DFT results

Within r2SCAN+rVV10, Nb$_{2}$O$_{5}$ (space group C2/m) is found to have a formation energy per atom of -2.89 eV per atom. When Nb2O5 (phase not stated) is measured, the formation enthalpy is -1940 kJ/mol (298 K). Within DFT (r2SCAN), an YHf$_{2}$B$_{6}$(20$\bar{2}$1) slab (space group P6/mmm) is found to have a vacuum work function of 3.43 eV.